First-principles data

crystal  symmetry  case  functional  remark  result
β-Ga2O3  C2/m  Cr-on-Ga substitution, charge-state-specific ground-state geometry  DD-r2SCAN  the supercell may bias an open shell's anisotropy; not checked against measurements  gradient of formation energy against tensile biaxial strain, (001) plane, charge +1, p-type limit (EF at VBM) 51 meV/%; ∂E_form/∂ε for [100] uniaxial loading with free lateral relaxation, tensile strain positive, charge +1, Fermi energy at the VBM 21 meV/%
baddeleyite-type HfO2  -  S-on-O substitution, charge-state-specific ground-state geometry  DD-r2SCAN  the supercell may bias an open shell's anisotropy; not checked against measurements  gradient of formation energy against tensile biaxial strain, (001) plane, charge -1, p-type limit (EF at VBM) -310 meV/%; ∂E_form/∂ε for [100] uniaxial loading with free lateral relaxation, tensile strain positive, charge -1, Fermi energy at the VBM -78 meV/%
θ-Al2O3  C2/m  F on O's site next to N on O's site, in its lowest form at each charge  DD-r2SCAN  the supercell may bias an open shell's anisotropy; not checked against measurements  gradient of formation energy against tensile biaxial strain, (001) plane, charge +1, p-type limit (EF at VBM) -118 meV/%; ∂E_form/∂ε for [100] uniaxial loading with free lateral relaxation, tensile strain positive, charge +1, Fermi energy at the VBM -20 meV/%
InGaZnO4  P2/m  F on O's site next to Li on Zn's site, with its cations ordered, in its lowest form at each charge  HSE06  the supercell may bias an open shell's anisotropy; not checked against measurements  gradient of formation energy against tensile biaxial strain, (001) plane, charge +1, p-type limit (EF at VBM) -14 meV/%; ∂E_form/∂ε for [100] uniaxial loading with free lateral relaxation, tensile strain positive, charge +1, Fermi energy at the VBM -10 meV/%